Computed values

## Ag3In5Sn (space group Cm), neutral Ag-on-In antisite (site 3 of 5), 27-atom cell
r2SCAN results
average outward movement of the atoms coordinating the defect site: -0.057 angstrom
max. displacement of host atoms: 0.194 angstrom

## Cd3S2Te (space group Cm), neutral tellurium-site vacancy (site 2 of 2), vs. pure elements, 36 atoms/cell
OFR2 results
remark: doubtful: it includes the strain energy of another functional's geometry
formation energy E_f: 2.4 eV

## HfVS2Se2 (space group Cm), atomically thin sheet, 1-layer slab
r2SCAN+D3(BJ)-ATM results
heat of formation: -1.2 eV/atom

## Ti4Cu3 (space group P6/mmm)
HSEsol results
density of states within about 0.4 eV of the Fermi energy: 0.939 states/eV per atom

## Sr2CaIn2As4 (space group C2/m)
MACE-MPA-0 (machine-learned potential) results
heat of formation: -0.8 eV/atom

## RhNiSi4 (space group R-3m), (11-20) surface plane, 5.8 Å thick film
PET-OMat-S (machine-learned potential) results
surface formation energy: 1.2 J m⁻²

## Cu2GeSe3 (space group Cmc21)
SevenNet-0 (machine-learned potential) results
G_H: 15.34 GPa
VRH Young's modulus: 42.30 GPa
polycrystalline Poisson's ratio ν (Hill average): 0.379
longitudinal sound speed in the polycrystalline material: 3.804 km s⁻¹
transverse acoustic velocity v_T in polycrystalline form: 1.682 km s⁻¹
θ_D from the mean sound velocity: 200.8 K
observed: Cu2GeSe3 (Imm2): transverse speed of sound = 2.41 km/s (298 K, ultrasonic); Cu2GeSe3 (high-temperature cubic, F-43m): longitudinal speed of sound = 4.02 km/s (polycrystal, ultrasonic); Cu2GeSe3 (tetragonal): Debye temperature = 168 K (300 K)

## Mo3S2Se3Te (space group Cm), atomically thin sheet, 1-layer slab
rVV10 results
remark: doubtful
E_vac − E_CBM: 3.7 eV

## Ba2GeO4 (space group P21/m)
HSE06 results
lattice constant a: 5.937 angstrom
unit-cell parameter b: 6.087 angstrom
cell parameter along the c axis: 7.491 angstrom

## BaMgAuZn (space group R3m), (11-20) surface, 7.0 Å film
HSE12s+SOC results
theoretical band gap E_g: 0.0 eV

## ordered Cd0.8Hg0.2S0.4Se0.6 (space group Cm)
HSE06 results
remark: doubtful: it includes the strain energy of another functional's geometry
ΔH_mix relative to Cd5S2Se3 (Cm) and Hg5S2Se3 (Cm): 2.403 meV atom⁻¹

## rutile-type RuO2
vdW-DF2 results
density of states within about 0.4 eV of the Fermi energy: 0.675 states/eV per atom